[Rh(C3H4N2)(H2O)5]³⁺ dissolved in water, octahedral, singlet, ligand bound by 1 ring N, protonated at ring N; ligand, in any protonation state: imidazole
functional: ωB97M-V/SMD//B3LYP-D4 with no outer waters
intrinsic atomic orbital charge on Rh: 1.40 e
intrinsic atomic orbital charge on the imidazole ligand: 0.40 e
mean intrinsic atomic orbital charge per water ligand: 0.24 e
intrinsic atomic orbital charge on the most positive H: 0.456 e